Computed values

* monoclinic RuBi4Br2 (C2/m, monoclinic): r2SCAN+rVV10 holes' distance to the next band at their edge 0.75 eV, electrons' least distance to the next band, among the states near their edge 0.28 eV, holes' least distance to the next band, among the states near their edge 0.21 eV, mean electron mass within the layers 0.84 mₑ
* tetragonal BaHfN2 (P4/nmm, tetragonal): r²SCAN holes' distance to the next band at their edge 0.00 eV, least vertical distance from the electrons' band to the next, near its edge 0.10 eV, holes' least distance to the next band, among the states near their edge 0.00 eV, distance from the electrons' edge to the other spin's 0.00 eV, distance from the holes' edge to the other spin's 0.00 eV